gas-phase dissociative electron attachment e⁻ + InH2(NHMe) → InH(NHMe)⁻ + H
functional: ωB97M-V//ωB97X-D3(BJ)
remark: not checked against measurements
Eth (thermochemical, 0 K): 1.52 eV

gas-phase dissociative ionization e⁻ + ZnEt2(OH2) → ZnEt2 + H2O⁺ + 2 e⁻
functional: B2GP-PLYP-D3(BJ)//ωB97X-D3(BJ)
remark: not checked against measurements
Eth (thermochemical, 0 K): 12.67 eV

wz-GaN with a cation-site Sc concentration of 16.7%, single-domain (0001) epitaxial film, -3% biaxial strain, alloy modeled by one Ga40Sc8N48 SQS
functional: DFT (LDA)
remark: not checked against measurements
elastic tensor component C11: 354 GPa
elastic tensor component C12: 176 GPa
elastic tensor component C13: 135 GPa
elastic tensor component C33: 386 GPa
elastic tensor component C44: 70 GPa

amorphous indium gallium zinc oxide with an atomic ratio of In:Ga:Zn = 2:1:3, O atom (bonded to 3 In and 1 Ga; 2.75 Å from the defect) at an O vacancy holding two H (charge 0; as two H on metals; the missing O was bonded to 1 In and 2 Zn; nearest metals Zn at 2.2 Å, In at 2.2 Å, Zn at 2.4 Å, In at 2.9 Å and Zn at 3.2 Å)
functional: HSE06 on r2SCAN geometries
remark: such values missed their lab check; a learned potential made the glass; the sign means little, as η is near 1
¹⁷O quadrupole coupling C_Q (eQV_zz/h): -3.08 MHz